Crystal	Space group	Theory	Result
Sc3GaTe6	Cmc21	r²SCAN+rVV10	Ga–Te nearest-neighbor distance 2.59 Å; Sc–Te nearest-neighbor distance 2.90 Å
Y4PS	C2/m	r²SCAN+rVV10	Y–P nearest-neighbor distance 2.73 Å; Y–S nearest-neighbor distance 2.75 Å
Y2PtS	Cmcm	r2SCAN	Y–S nearest-neighbor distance 2.78 Å; Y–Pt nearest-neighbor distance 2.83 Å
GSO (Gd2SiO5)	-	r2SCAN	Si–O nearest-neighbor distance 1.60 Å; Gd–O nearest-neighbor distance 2.28 Å